At the r²SCAN+rVV10 level, one NO molecule in amorphous SiO2 of low density (at one cell's bottleneck, centred 2.93 Å from the nearest atom of the undisturbed glass, closest contact N to O 2.95 Å, at the transition state) (remark: the glass is a bond-switching model; the search can miss sites where the gas takes an electron or reacts; what the saddle joins is unconfirmed; the top is approximate, as no saddle converged) shows a harmonic wavenumber of the guest with the glass held still (highest mode) of 2000 cm-1, a harmonic wavenumber of the guest with the glass held still (2nd highest mode) of 170 cm-1, a harmonic wavenumber of the guest with the glass held still (3rd highest mode) of 90 cm-1 and a harmonic wavenumber of the guest with the glass held still (4th highest mode) of 50 cm-1.

According to r²SCAN+rVV10, one He atom in Y₂Si₂O₇ in non-crystalline form (at one cell's bottleneck, in a ring of 2 Y, 2 Si and 4 O atoms, centred 1.42 Å from the nearest atom of the undisturbed glass, closest contact He to O 2.04 Å, at the transition state) (remark: a learned potential made the glass; bonds of the glass change) has a harmonic wavenumber of the guest with the glass held still (highest mode) of 810 cm-1 and a harmonic wavenumber of the guest with the glass held still (2nd highest mode) of 360 cm-1.

At the r²SCAN+rVV10 level, one Cl2 molecule in GeSe₂ in non-crystalline form (most favorable site in one cell, center to nearest glass atom 3.14 Å before insertion, shortest contact after insertion 2.93 Å for Cl–Se, no thermal motion) (remark: a learned potential made the glass; for the intact gas, which may also react with the glass) shows a harmonic wavenumber of the guest with the glass held still (highest mode) of 310 cm-1, a harmonic wavenumber of the guest with the glass held still (2nd highest mode) of 160 cm-1, a harmonic wavenumber of the guest with the glass held still (3rd highest mode) of 150 cm-1, a harmonic wavenumber of the guest with the glass held still (4th highest mode) of 90 cm-1, a harmonic wavenumber of the guest with the glass held still (5th highest mode) of 80 cm-1 and a harmonic wavenumber of the guest with the glass held still (6th highest mode) of 60 cm-1.

According to r²SCAN+rVV10, one CO molecule in TiSi₂O₆ in non-crystalline form (most favorable site in one cell, center to nearest glass atom 2.62 Å before insertion, shortest contact after insertion 2.60 Å for C–Ti, no thermal motion) (remark: a learned potential made the glass; bonds of the glass change; counted from a lower form of the glass) has a harmonic wavenumber of the guest with the glass held still (highest mode) of 2200 cm-1, a harmonic wavenumber of the guest with the glass held still (2nd highest mode) of 300 cm-1, a harmonic wavenumber of the guest with the glass held still (3rd highest mode) of 240 cm-1, a harmonic wavenumber of the guest with the glass held still (4th highest mode) of 130 cm-1, a harmonic wavenumber of the guest with the glass held still (5th highest mode) of 100 cm-1 and a harmonic wavenumber of the guest with the glass held still (6th highest mode) of 80 cm-1.

According to r²SCAN+rVV10, one H2 molecule in amorphous SnO2 (at one cell's bottleneck, in a ring of 4 Sn and 4 O atoms, centred 1.63 Å from the nearest atom of the undisturbed glass, closest contact H to O 1.95 Å, at the transition state) (remark: a learned potential made the glass; for the intact gas, which may also react with the glass; a lower path may be missing) has a harmonic wavenumber of the guest with the glass held still (highest mode) of 4270 cm-1, a harmonic wavenumber of the guest with the glass held still (2nd highest mode) of 1190 cm-1, a harmonic wavenumber of the guest with the glass held still (3rd highest mode) of 1060 cm-1, a harmonic wavenumber of the guest with the glass held still (4th highest mode) of 830 cm-1 and a harmonic wavenumber of the guest with the glass held still (5th highest mode) of 550 cm-1.

According to r²SCAN+rVV10, one H2O molecule in As₂Se₃ in non-crystalline form (most favorable site in one cell, center to nearest glass atom 2.62 Å before insertion, shortest contact after insertion 2.44 Å for H–Se, no thermal motion) (remark: a learned potential made the glass) has a harmonic wavenumber of the guest with the glass held still (7th highest mode) of 190 cm-1, a harmonic wavenumber of the guest with the glass held still (8th highest mode) of 120 cm-1 and a harmonic wavenumber of the guest with the glass held still (9th highest mode) of 50 cm-1.

According to r²SCAN+rVV10, one Ne atom in MgSiO₃ in non-crystalline form (at one cell's bottleneck, in a ring of 4 Mg, 1 Si and 5 O atoms, centred 2.02 Å from the nearest atom of the undisturbed glass, closest contact Ne to Mg 2.27 Å, at the transition state) (remark: a learned potential made the glass; bonds of the glass change; counted from a lower form of the glass) has a harmonic wavenumber of the guest with the glass held still (highest mode) of 300 cm-1 and a harmonic wavenumber of the guest with the glass held still (2nd highest mode) of 270 cm-1.

At the r²SCAN+rVV10 level, one HCl molecule in amorphous GeS2 (at one cell's lowest site, centred 3.56 Å from the nearest atom of the undisturbed glass, closest contact H to S 2.33 Å, at rest) (remark: a learned potential made the glass; for the intact gas, which may also react with the glass) shows a harmonic wavenumber of the guest with the glass held still (highest mode) of 2570 cm-1, a harmonic wavenumber of the guest with the glass held still (2nd highest mode) of 410 cm-1, a harmonic wavenumber of the guest with the glass held still (3rd highest mode) of 380 cm-1, a harmonic wavenumber of the guest with the glass held still (4th highest mode) of 70 cm-1 and a harmonic wavenumber of the guest with the glass held still (5th highest mode) of 30 cm-1.